Simulation summary

| formula | symmetry | case | theory | remark | result |
|---|---|---|---|---|---|
| amorphous SiO2 film with TiN(001) top and bottom electrodes and 1.7 × 10¹⁴ cm⁻² of extra oxygen | - | O atom (bonded to 2 Si at 1.64 to 1.75 Å and 1 Ti at 2.18 Å; 3.3 Å from the defect's centre; 2.1 Å into the amorphous SiO2 from the electrode's outer plane) at F on O's site (2.0 Å into the amorphous SiO2 from the electrode's outer plane) in a stack | PBEsol ΔSCF on r²SCAN geometries | atoms' shifts narrowly missed their lab check; one small model of the interface; the oxide's binding energies are probably too high | Fermi-level-referenced O 1s binding energy (calibrated with one measured line) 532.64 eV |
| GaS | P63/mmc | β-GaS-type structure, in tension along [0001], other stresses relaxed | r²SCAN+rVV10 | the structure may change to another form before the highest stress | E_strain at tensile strain ε = 10% 12.3 meV/atom; E_strain at tensile strain ε = 12.5% 16.2 meV/atom |
| wurtzite GaN | #186 | Mn–Al defect pair (MnGa–AlGa), charge +1, spin 3/2, about C1 symmetry, nucleus: N with 1 Mn at 1.88 Å and 3 Ga at 2.00 to 2.01 Å, 1.88 Å from the atom with the most spin | r²SCAN on HSE06 geometries | in a test radical the isotropic part was over 25% off the all-electron value | ¹⁴N Fermi contact hyperfine constant -2.08 MHz; ¹⁴N dipolar HFCC A_dip (A∥ = A_iso + 2A_dip) -1.79 MHz |
| Cu(100) clean surface | - | reaction NH3 → NH2* + H* (dissociative adsorption), 1.01 nm² cell | transition-state theory on rev-vdW-DF2//r²SCAN+rVV10 | r2SCAN+rVV10 missed its lab check on barriers | log10 of the rate coefficient in s⁻¹ for crossing the barrier out of the adsorbed state at 300 °C 1.2; log10 of the rate coefficient in s⁻¹ for crossing the barrier out of the adsorbed state at 400 °C 2.8 |
| α-cristobalite SiO2(101) with 4.9 single silanols per nm² | - | band of the Hf-Cl stretch of Cl bonded to Hf (one mode per cell) at the reacting site after the step O-HfCl3* + H → O-HfCl2* + HCl (earlier: HfCl4 binds at O-H and loses Cl as HCl), 1.6 nm² cell | DFT-PBEsol | not checked against measurements; the product may have lower forms; less sure, as it couples to atoms that were held | infrared intensity I⊥ (per cell, field perpendicular to the surface plane) 5.5 km/mol |
| a-Al2O3 on a-InGaZnO4 | - | O atom (bonded to 3 Al at 1.75 to 1.84 Å; 3.0 Å from the defect's centre; 2.8 Å into the amorphous Al2O3 from the interface) at an O vacancy with 2 N in place of 2 O beside it (charge +6; 0.1 Å into the amorphous Al2O3 from the interface) in a stack | r²SCAN ΔSCF on HSE06 geometries | atoms' shifts narrowly missed their lab check; one small model of the interface; includes a wider rearrangement of the stack; an unsure alignment; atoms move off their sites | EB(O 1s, with defect) − EB(O 1s, same atom without defect) 2.26 eV |
| polar orthorhombic (Pca21) Hf0.75Zr0.25O2 with Sr on 6.25% of the cation sites and compensating vacancies on 3.12% of the O sites | - | stress-free, one quasi-random Hf23Zr7Sr2O62 cell, uniform polarization reversal with the polar and spacer layers swapping roles | DFT-PBEsol | the same calculation in r2SCAN+rVV10 missed its lab check; real films switch at far lower fields | intrinsic Ec from the steepest slope of the path (forward) 6.0 MV/cm; homogeneous-switching coercive field from the path's steepest slope, backward 2.4 MV/cm |
| amorphous Ga-Zn oxide (Ga:Zn = 1:5) | - | O atom (bonded to 4 Zn; 2.92 Å from the defect) (the higher in coupling of 2 such) at an O vacancy holding one H (charge +1; as H on metal; the missing O was bonded to 5 Zn; nearest metals Zn at 1.9 Å, Zn at 2.3 Å, Zn at 2.3 Å, Zn at 2.4 Å and Zn at 2.7 Å) | HSE06 on r²SCAN geometries | such values missed their lab check; a learned potential made the glass | ¹⁷O C_Q -3.09 MHz |
| wurtzite AlN | - | Zn–O defect pair (ZnAl–ON), charge +1, spin 1/2, about Cs symmetry, nucleus: Zn with 3 N at 1.92 to 2.13 Å and 1 O at 2.15 Å, part of the defect, 2.13 Å from the atom with the most spin | DFT-HSE06 | - | ⁶⁷Zn quadrupolar coupling constant CQ -44.9 MHz; EFG asymmetry parameter η 0.55; net unpaired spin inside the atomic Voronoi polyhedron 0.053 electrons; Ns↑ − Ns↓ in the atom's PAW sphere -0.017 electrons; site-projected net spin of p character (PAW sphere) 0.026 electrons; integrated d spin density inside the atomic PAW sphere 0.051 electrons |
| amorphous ZrO2 | - | reaction Zr-O + H2S → Zr-SH + H-O of one molecule with one Zr-O bond, at one 2.18 Å bond picked as typical, with the attacked Zr bonded to 7 O, and the leaving O to 3 Zr at angles of 102° and 103° to the bond | r²SCAN+rVV10 | barely checked against measurements; a learned potential made the glass; other bonds change too; probably about 0.2 eV too low, to judge by coupled cluster on molecules; the search is unsure in glasses with a metal; the attacked bond doesn't fully break; a higher saddle may lie on the way | energy of the transition state with respect to the separated reactants (free molecule and glass) 4.00 eV; reaction barrier measured from the molecule's most stable state beside the bond 0.51 eV |
| aqueous cleavage of the Ge-Ge bond of GeH2-Ge on an edge of a ten-atom cage cut from germanium and capped with H, as on a (100) face (a cluster model of germanium) by OH⁻ | - | 3 further explicit waters, etchant at 1 mol/L, direct path with no adduct | LC-ωPBE-D3(BJ)/SMD//B3LYP-D4 | this method missed its lab check; ωB97M-V's barriers for Ge and SiGe are far above those from measured etch rates | largest free energy barrier at 25 °C measured from the reactants or any preceding minimum 128.0 kJ/mol; common logarithm of the transition-state theory (TST) rate per bond per second in 1 molar etchant at 25 °C -9.6 |
| reaction Ti(CH3)2Cp2* → Ti(CH2)(CH3)Cp2* + H* on Si-terminated C54-TiSi2(111) precovered with 17.6 Ti per nm² | - | 1.82 nm² cell | optB88-vdW//rev-vdW-DF2 | the same calculation in rev-vdW-DF2 missed its lab check on clean surfaces' barriers; the program warned about an electronic state | TS energy vs. gas-phase reactant -2.51 eV |
| GaN in the NaCl (B1) structure containing 8.33% calcium and 4.17% niobium on the metal sites | - | stress-free, one quasi-random Ga42Ca4Nb2N48 cell | DFT (LDA) | not checked against measurements | unit-cell dimension a 4.258 Å |
| Al3Ti | I4/mmm | antisite disorder, D022 structure, long-range order parameter 0.00, where 1 is ordered and 0 random, begun with parallel moments | DFT-PBEsol | a cell changed shape, which a film might not allow; relaxed without spin | magnetic moment magnitude averaged over atoms 0.00 μ_B; maximum absolute atomic magnetic moment 0.00 μ_B |
| bimolecular gas-phase insertion step SiHCl + SiCl(CH3)3 → CH3SiHClSiCl(CH3)CH3 | - | - | ωB97X-D3(BJ) | - | Hirshfeld charge on the less positive Si at the reaction site in the product 0.25 e; Hirshfeld charge on the more positive Si at the reaction site in the product 0.28 e |
| In–As oxidation by Br2(aq) in InAs modeled as the In(OH)2(H2O)-AsH2 cluster | - | 3 further explicit waters, etchant at 1 mol/L, an alternative to the lowest path found, multistep oxidation | r²SCAN-D4/SMD//B3LYP-D4 | this method missed its lab check; rough, as a constrained structure stands in for a saddle; the metal has fewer neighbors than in many solids, so may react far more easily than its film; the metal may hold too few waters; ωB97M-V's barriers on metals are below measured ones | largest free energy barrier at 25 °C measured from the reactants or any preceding minimum 7.5 kJ/mol |
| clean θ-TaN(0001) slab terminated in Ta | - | ordered monolayer of the carboxylic acid C7H6O2 (R-COOH → RCOO* + ½ H2, R = phenyl) | BEEF-vdW on rev-vdW-DF2 geometries | not checked against measurements; the uncoated surface has a lower, rebuilt form; a small difference, which magnifies errors; at one density or more, a carboxylate has bent over, and binds through its carbon too; at one density or more, a ring has leant over, and binds through its carbons | differential reaction energy per molecule from 3.36 to 3.84 molecules/nm² (negative = favorable) -2.4 eV |
| Sc(Me-amd)Cp2 adsorbed on Al/Sc-terminated Al3Sc(111) precovered with 2.0 (Cp) per nm² | - | 2.03 nm² cell, Me-amd: N,N'-dimethylacetamidinate | r²SCAN+rVV10//rev-vdW-DF2 | the same calculation in rev-vdW-DF2 missed its lab check on clean surfaces | surface binding energy of the adsorbate, Eb (negative if bound) -1.05 eV; change in adsorption energy relative to the clean surface (positive = weaker binding) 0.25 eV |
| ZrSiO4 | I41/amd | interstitial F | DFT-HSE06 | a lower state may be missing; the guest may have taken a host atom's site; a further charge may be stable; this method missed its lab check | highest stable charge state 1 e |
| LaAlO3 in the amorphous state | - | reaction Al-O + H2 → Al-H + H-O of one molecule with one Al-O bond, at one 1.76 Å bond picked for a low transition state, with the attacked Al bonded to 4 O, and the leaving O to 1 Al and 3 La at angles of 84°, 123° and 131° to the bond | transition-state theory on r²SCAN+rVV10 | not checked against measurements; a learned potential made the glass; other bonds change too; the search is unsure in glasses with a metal; the attacked bond doesn't fully break; a higher saddle may lie on the way; no tunnelling or back reaction | base-10 logarithm of the per-bond reaction rate in s⁻¹ under equilibrium with the gas phase (p = 1 bar, T = 400 °C) -1.2; base-10 logarithm of the per-bond reaction rate in s⁻¹ under equilibrium with the gas phase (p = 1 bar, T = 900 °C) 2.1 |
| amorphous ZrF4 | - | ligand transfer F* + TiCl4 → Cl* + TiFCl3, which hands Cl to a top Zr atom (originally bonded to 6 F), 1.39 nm² cell | transition-state theory on RPBE//r²SCAN+rVV10 | r2SCAN+rVV10 missed its lab check on barriers; a higher saddle may lie on the way; one site of one small amorphous model; the products lie above the transition state | base-10 logarithm of the forward rate per unoccupied site in s⁻¹, from the gas at 1 Torr, 150 °C -7.3; base-10 logarithm of the forward rate per unoccupied site in s⁻¹, from the gas at 1 Torr, 250 °C -5.8; base-10 logarithm of the forward rate per unoccupied site in s⁻¹, from the gas at 1 Torr, 350 °C -4.8 |
| Al(CH3CH(CH2)CH3)3 adsorbed on Al-terminated RuAl(100) precovered with 1.2 chd per nm² | - | 1.61 nm² cell, chd: 1,3-cyclohexadiene | rev-vdW-DF2 | - | longest aluminum-carbon bond length in the adsorbate 2.00 Å; r_max(C–C), adsorbate-internal bonds 1.54 Å |
| amorphous In-Ga-Zn-O (In:Ga:Zn = 10:1:1) | - | hydroxyl's O at interstitial H (charge +1) | r²SCAN with a full core hole | such values missed their lab check; a learned potential made the glass; some sites aren't minima in HSE06; some sites include a lasting rearrangement of the glass | centre of gravity of the oxygen K-edge absorption spectrum in the range 528–548 eV (broadened by 1 eV, calibrated to the experimental ZnO peak), mean for the 7 sites with 2 In and 1 Zn nearest neighbours 539.24 eV; mean O K-edge centroid energy for O bonded to 3 In (13 sites, 528–548 eV window, 1 eV broadening, calibrated against the experimental ZnO peak) 539.32 eV; chemical shift of the O K-edge NEXAFS onset from the same atom's defect-free value, mean across 28 sites 2.00 eV; lowest value over 28 sites of the oxygen K-edge X-ray absorption onset shift, referenced to the same atom without the defect 1.07 eV; edge-onset shift ΔE in the O K-edge absorption spectrum versus the same atom in the defect-free host, highest of 28 sites 2.41 eV; 1σ spread in the O K-edge onset shift across 28 sites 0.36 eV |
| wurtzite BeO with 41.7% Mg on the cation sublattice | - | stress-free, one quasi-random Be28Mg20O48 cell, uniform polarization reversal through the layered hexagonal structure | DFT-r2SCAN | - | switched charge density along c divided by two (Ps) 93.5 μC/cm2 |
| the gas-phase protolysis TaH2Br3 + H2 → TaH3Br2 + HBr | - | - | transition-state theory with Eckart tunneling on CCSD(T)//ωB97X-D3(BJ) | the same calculation in ωB97M-V missed its lab check on rates; its basis overbinds saddles with such heavy atoms, so the barrier is probably too low | log10 of the bimolecular rate constant in cm³/(molecule·s) at 100 °C (high-pressure limit) -30.2; log10 of the bimolecular rate constant in cm³/(molecule·s) at 200 °C (high-pressure limit) -26.2; log10 of the bimolecular rate constant in cm³/(molecule·s) at 300 °C (high-pressure limit) -23.5; log10 of the bimolecular rate constant in cm³/(molecule·s) at 400 °C (high-pressure limit) -21.7 |
| SiHCl3* → SiCl3* + H* on Si-terminated RhSi(011) (MnP type, b < a < c) with 10.1 F nm⁻² preadsorbed | - | 1.58 nm² cell | r²SCAN+rVV10//rev-vdW-DF2 | the same calculation in rev-vdW-DF2 missed its lab check on clean surfaces' barriers; the layer has a lower arrangement that the search missed; the surface itself rearranges; counts from the reactant's rearranged layer; the top may be too high, as its layer is in a higher form than the reactant's; may include a further rebuilding of the surface; it binds differently on the clean surface | change in transition-state energy from the clean surface, with both energies relative to the gas 0.56 eV |
| wurtzite-type Zn0.67Mg0.33O(0001) capacitor with Ta-terminated TaC(111) electrodes at zero bias | - | 8 cation planes thick, ordered alloy with zigzag chains of the rarer cation, rock-salt TaC strained to fit the film, single domain, at the interface that the polarization points away from | r²SCAN+rVV10 | not checked against measurements; an interface reacted | number of contacts per unit area between film O and electrode Ta atoms 18.4 per nm²; d_min(O_film–Ta_electrode) 2.05 Å; mean contact distance d(O_film–Ta_electrode) 2.06 Å; number of contacts per unit area between film Zn and electrode Ta atoms 22.0 per nm²; d_min(Zn_film–Ta_electrode) 2.88 Å; mean contact distance d(Zn_film–Ta_electrode) 3.05 Å |
| Zr2Al2O7 in the amorphous state | - | one triplet O2 molecule, at one cell's bottleneck, in a ring of 3 Al, 3 Zr and 6 O atoms, centred 0.66 Å from the nearest atom of the undisturbed glass, closest contact O to Zr 2.18 Å, at the transition state | r²SCAN+rVV10 | a learned potential made the glass; bonds of the glass change; the search can miss sites where the gas takes an electron or reacts; for the intact gas, which may also react with the glass | highest harmonic vibrational wavenumber of the guest in the rigid glass 1270 1/cm; 2nd highest harmonic frequency of the guest (host atoms fixed) 500 1/cm; 3rd highest harmonic frequency of the guest (host atoms fixed) 270 1/cm; 4th highest guest harmonic frequency in the frozen-host approximation 180 1/cm; 5th highest guest harmonic frequency in the frozen-host approximation 160 1/cm |
| ferroelectric orthorhombic HfO2 | - | Si–F defect pair (SiHf–FO), charge +1, at a 3-fold site of O, C1 symmetry, atom: the defect's F, with 2 Hf as neighbours | DFT-r2SCAN | - | Einstein wavenumber ν̃_E in the stiffest direction with the remaining atoms held fixed 463 1/cm; ν̃_E (intermediate-stiffness axis, all other atoms fixed) 310 1/cm; Einstein wavenumber along the softest principal axis (all other atoms fixed) 228 1/cm |
| monoclinic Ga2O3 | - | Sn–C defect pair (SnGa–CO), charge +1, on the O site with 3 Ga at 1.84 to 1.94 Å and the Ga site with 6 O at 1.94 to 2.07 Å, atom: Sn with 5 O at 2.05 to 2.20 Å and 1 C at 2.09 Å, part of the defect | HSE06 ΔSCF on r²SCAN geometries | such values missed their lab check, which had only other elements | Sn 3d core-level binding energy shift relative to substitutional Sn on the Ga site in charge state +1 -0.55 eV |
| diamond cubic Si | #227 | Ga–Au defect pair (GaSi–AuSi), in its lowest form at each charge | DFT-r2SCAN | the spin is unsure | relaxation volume in charge state 0 6.4 Å³; biaxial strain coefficient of the formation energy, (001) plane, tensile strain positive, charge state q = 0 -49 meV/%; rate of change of the formation energy with uniaxial-stress tensile strain along [110], q = 0, lowest value over orientations -56 meV/%; strain derivative of the defect formation energy for uniaxial stress along [110] (tensile strain positive), charge state 0, maximum over defect orientations 10 meV/% |
| freestanding (001)-oriented ZrO2 thin film 6 cation layers thick, cut from the ferroelectric orthorhombic Pca2_1 phase | - | polar axis c, 1×2 cell, with 2 × (OH⁻ added on the positive face and H⁺ added on the negative face), doped with 2 Dy for Zr and 1 O vacancy per 53 Å² cell, dopants in the outermost cation layer at the polarization's positive face | PBEsol on r²SCAN+rVV10 geometries | the same calculation in r2SCAN+rVV10 missed its lab check; includes a lasting rearrangement of the host; the doped film is only metastable with the dopants in the middle; includes a rearrangement of a face with the dopants in the middle | segregation energy per Dy atom from the film center, negative if favored -0.066 eV per Dy |